## Ag4SnBi intermetallic (F-43m, no. 216)
WC results
density of states within about 0.2 eV of the Fermi level: 0.364 states/eV per atom

## InYAl intermetallic (P-62m, no. 189)
r2SCAN meta-GGA results
volume: 23.4 Å³ per atom

## palladium indium tin antimonide Pd4InSn2Sb (Pmm2, no. 25)
HSE06 hybrid DFT results
bulk modulus: 114 GPa

## barium gold germanide BaAu2Ge (P6_3/mmc, no. 194)
HSE06 hybrid DFT results
density of states within about 0.2 eV of the Fermi level: 0.334 states/eV per atom

## tantalum arsenide TaAs2 (C2/m, no. 12), uniaxial strain ∥ [010]: +3%
SOGGA results
theoretical band gap: 0.00 eV

## MgB6 (Pm-3m)
DFT (PBEsol) results
volume: 9.8 Å³ per atom

## Zn6SSe2Te3 (Aem2, no. 39)
HSE06 hybrid DFT results
volume: 25.4 Å³ per atom

## FeLiBr2I2 (C2, no. 5), +0.75% biaxial strain parallel to (001)
HSEsol results
mean electron effective mass: 7.74 electron masses